diamond cubic Si, Si_i, charge +1, spin 1/2, about C3v symmetry, nucleus: Si with 4 Si at 2.38 to 2.39 Å, 2.79 Å from the atom with the most spin | HSE06 (remark: this charge is never the stable one; the isotropic part lacks core polarization) | ²⁹Si isotropic hyperfine coupling constant: -92.0 MHz | anisotropic part b of the silicon-29 hyperfine interaction (where A∥ = a + 2b): 0.45 MHz